Simulation summary

| Crystal | Space group | Case | Theory | Result |
|---|---|---|---|---|
| Zr3SnO8 | P-43m, cubic | holes in the valence band | HSE06+SOC | Seebeck coefficient (1e+18 cm⁻³ doping, 600 K) 882 uV/K; Seebeck coefficient (1e+19 cm⁻³ doping, 600 K) 684 uV/K; Seebeck coefficient (1e+20 cm⁻³ doping, 600 K) 485 uV/K; Seebeck coefficient (1e+21 cm⁻³ doping, 600 K) 286 uV/K |
| CaMg3Si4O12 | C2, monoclinic | T/K = 600 | r2SCAN | median phonon MFP for thermal transport 7.5 nm; median group speed of heat-conducting phonon modes 4.1 km/s; median τ of heat-carrying phonons 2.0 ps |
| ordered CdGeAs1.5P0.5 | C2, monoclinic | holes in the valence band | HSE06+SOC | maximum PF/τ at 300 K 7.2 ×10¹⁰ W/(m K² s); maximum PF/τ at 600 K 26 ×10¹⁰ W/(m K² s); maximum PF/τ at 900 K 49 ×10¹⁰ W/(m K² s) |
| β-Ta3Ge | - | T/K = 600 | r2SCAN | 50% thermal conductivity accumulation frequency 49 cm⁻¹; 90% thermal conductivity accumulation frequency 99 cm⁻¹ |